First-principles data

a-SiO₂ (4.1 OH/nm²), band of the antisymmetric Si-O stretch of O bonded to two Si (the higher in wavenumber of 2 such; one mode per cell) at the reacting site after the step O-H* + O-Si(nPr)Cl2* → (O)2Si(nPr)Cl* + HCl (earlier: Si(nPr)Cl3 binds at O-H and loses Cl as HCl), cell covering 1.5 square nanometres; PBEsol (remark: not checked against measurements; one small patch, and a learned potential made the glass; the product may have lower forms; rough, from few k-points); in-plane IR intensity per cell (x + y) 48 km/mol